First-principles data

Task: estimate the r2SCAN+rVV10 result for the reaction Si-C + H2O → Si-OH + H-C of one molecule with one Si-C bond in organosilicate glass (SiCOH) with CH2 as a quarter of its bridges (modelled as Si32C16O48H32) (at one 1.86 Å bond picked for a low transition state, with the attacked Si bonded to 3 O and 1 C, and the leaving C to 2 H and 2 Si at angles of 110°, 110° and 112° to the bond) (remark: not checked against measurements; the glass is a bond-switching model).
Answer: energy of the molecule beside the bond before it reacts (relative to the free gas and the empty glass) -0.52 eV

Task: estimate the BEEF-vdW on rescaled rev-vdW-DF2 geometries result for Al-terminated γ-TiAl(110) with one Al atom replaced by Ru at a depth of 2.7 Å (indices of the four-atom cell) (remark: the same calculation in rev-vdW-DF2 missed its lab check on pure metals).
Answer: substitution energy (Ru taken from solid Ru, Al returned to solid Al) -0.17 eV and segregation energy (from the like site 5.5 Å deep, negative if this site is favored) 0.00 eV

Q: What does r²SCAN give for interstitial Al in MoN (Pnma)?
A: The Bader charge of Al is 2.39 e, the magnetic moment of Al is 0.0 μB, the relaxation volume is 14.9 Å³ and the shortest Al-N distance is 1.79 Å.

Q: What does HSE06 give for Ir substituting for Ga in ZnInGaO4 (R3m)?
A: The zero phonon line (hole capture at charge 0) is 1.80 eV, the relaxation energy (hole capture at charge 0) is 0.77 eV, the mean phonon energy (hole capture at charge 0) is 71 meV, the lower bound on the Huang Rhys factor (hole capture at charge 0) is 10.8, the classical barrier to nonradiative capture (hole capture at charge 0) is 0.35 eV and the emission peak if radiative (hole capture at charge 0) is 1.04 eV.

Task: estimate the r2SCAN+rVV10 result for a free-standing (111) film of 5 cation layers cut from polar orthorhombic (Pca21) ZrO2 (polar axis c, with 1 × (O added as a peroxide) on each face per 46 Å² cell) (remark: not checked against measurements; it may have no barrier to the lower form; only metastable).
Answer: mean bond length of O bound to 3 cations (at the polarization's positive face) 2.17 Å, mean Bader charge of O bound to 3 cations (at the polarization's positive face) -1.33 e, mean bond length of O bound to 4 cations (at the polarization's positive face) 2.20 Å, mean Bader charge of O bound to 4 cations (at the polarization's positive face) -1.35 e, mean bond length of peroxide O bound to 2 cations (at the polarization's positive face) 2.25 Å and mean Bader charge of peroxide O bound to 2 cations (at the polarization's positive face) -0.70 e

Q: What does detailed balance with unit sticking on r2SCAN+rVV10//rev-vdW-DF2 give for SiCl2F2(ads) on IrSi(011) (b < a < c setting) with outermost Si layer (remark: the same calculation in rev-vdW-DF2 missed its lab check on binding energies)?
A: The log10 of the desorption rate constant in s⁻¹ (200 °C) is 11.7, the log10 of the desorption rate constant in s⁻¹ (300 °C) is 12.4 and the log10 of the desorption rate constant in s⁻¹ (400 °C) is 12.8.

Q: What does rev-vdW-DF2 give for AlF(ads) on Ir(211) (1.09 nm² cell)?
A: The work function (0.9 per nm²) is 5.94 eV, the mean Bader charge per adsorbate (0.9 per nm²) is 1.30 e, the work function (5.5 per nm²) is 5.35 eV, the mean Bader charge per adsorbate (5.5 per nm²) is 1.32 e, the work function (6.4 per nm²) is 5.70 eV and the mean Bader charge per adsorbate (6.4 per nm²) is 1.31 e.

Q: What does r2SCAN + Boltzmann transport with a constant relaxation time give for LaAl4 (I4/mmm) (r2SCAN structure) (remark: this method missed its lab check on Hall coefficients for a constant mean free path)?
A: The ordinary weak-field Hall coefficient at 295 K (negative if electron-like) (field along a) is 3.06 ×10⁻¹⁰ m³/C, the ordinary weak-field Hall coefficient at 295 K (negative if electron-like) (field along c) is 6.00 ×10⁻¹⁰ m³/C and the ordinary weak-field Hall coefficient at 295 K (negative if electron-like) (averaged over directions) is 4.04 ×10⁻¹⁰ m³/C.